| formula | space group | method | density [g/cm³] | energy above competing phases [meV/atom] | cohesive energy [eV/atom] |
|---|---|---|---|---|---|
| ZnGa2SiO6 | P2/m | r2SCAN | 5.29 | 58 | 5.14 |